Calculations on BiMnS2 (#12) with GGA-PBEsol yield a compression modulus of 83 GPa.

Calculations on the (100) surface of CaO2 (Pna21) (3.5 Å film) with HSE yield a surface energy per unit area of 0.9 J m⁻².

With r²SCAN, we obtain for Sc4AgCu (P4/mmm) (remark: doubtful) a N(E) within ~0.2 eV of EF of 0.904 states/eV per atom.

Calculations on a neutral vacancy on the Ir sublattice (site 1 of 2) in Al16Ir7Ti6 (#225) (supercell size: 29 atoms) with HSE yield a N(E) within ~0.4 eV of EF of 0.335 states/eV per atom.

With r²SCAN, we obtain for a (100) thin film of FeGeRh2 (~8 Å thick, indexed on the ordered crystal's axes, outermost Fe replaced by Co) a N(E) within ~0.2 eV of EF of 0.654 states/eV per atom, a spin polarization around the Fermi energy of -29.91 % and a largest single-site spin moment (m_max) of 3.360 μ_B.

Calculations on a neutral Ge-on-Sn antisite (site 5 of 5) in Sn5Ge9 (Cm) (42-atom cell) with r²SCAN yield a mean outward relaxation of the nearest neighbours around the defect of -0.134 Å and a largest displacement of a host atom of 0.159 Å.

Calculations on the (001) face of Au2Bi2Ge (#2) (d_slab = 9.0 Å) with HSE (remark: doubtful: it includes the strain energy of another functional's geometry) yield a surface energy per unit area of 0.5 J m⁻².

Calculations on a neutral interstitial F atom in ordered Sr0.5Ca0.5Ga2O4 (#44) (28-site supercell, all Δμ = 0 relative to the elemental phases) with HSE yield a ΔEf of -0.9 eV.

With HSE12s, we obtain for Al8Ni3 (#12) a N(E) within ~0.4 eV of EF of 0.390 states/eV per atom.

Calculations on the (11-20) surface of BaZrPd2Sb2 (P-3m1) (9.1 Å film) with optPBE-vdW yield a work function of 3.7 eV.

With HSE, we obtain for the (001) surface of MgAu8Ga2 (C2/m) (12.4 Å film) (remark: doubtful: it includes the strain energy of another functional's geometry) a surface energy per unit area of 0.8 J m⁻².

With PBEsol+DMFT, we obtain for CrSe4Te2W2 (#156) (remark: not the ground state) a largest long-lived d-shell local moment in the paramagnetic state of 0.153 μ_B and a maximum equal-time d-shell moment of 2.127 μ_B.

Calculations on In substituting for Zn in Hg2Zn2SeTe3 (P-4m2) (1 in 8) with DFT-LDA (remark: doubtful: it includes the strain energy of another functional's geometry) yield a substitutional energy of 0.7 eV.

Calculations on the (001) face of LaMg2Pd (#63) (d_slab = 12.4 Å) with HSE yield a work function of 3.2 eV.

With MGGAC, we obtain for the (10-10) face of BaCu2Si (#194) (d_slab = 3.6 Å) a work function of 2.9 eV.

Calculations on Se replacing F in F6GaK2Tl (#148) (substitution level 1/18) with r²SCAN yield a substitutional energy of 4.9 eV.

With GGA-PBEsol, we obtain for the (100) surface of Ga3NAsSb (Imm2) (11.2 Å film) a work function of 4.5 eV.

With DFT-LDA, we obtain for a neutral Mg antisite on the Rh site (8-fold site) in BiMg5Rh6 (#12) (supercell size: 36 atoms) a N(E) within ~0.4 eV of EF of 0.305 states/eV per atom.

With GGA-PBEsol, we obtain for HfIr2Mg (#123) a V/N of 16 Å^3/atom.

With MACE-MPA-0 (machine-learned potential), we obtain for ordered In0.8Al0.2P0.6As0.4 (#44) an enthalpy of formation of -0.3 eV atom⁻¹.

With HSE, we obtain for ordered PtNiGe0.5Si0.5 (#99) a N(E) within ~0.4 eV of EF of 0.112 states/eV per atom.

With GGA-PBEsol, we obtain for Fe replacing Ga in ordered In0.75Ga0.25As0.75Sb0.25 (#160) (substitution level 1/4) (remark: doubtful) a substitutional energy of 1.8 eV.

With r²SCAN, we obtain for Cd2N3Ta (#12) a V/N of 13 Å^3/atom.

With BEEF-vdW, we obtain for a neutral Ge vacancy (site 2 of 3) in Y2Cu3GaGe4 (P-4m2) (30-atom cell, from the pure elements) (remark: doubtful: it includes the strain energy of another functional's geometry) a ΔEf of 0.4 eV.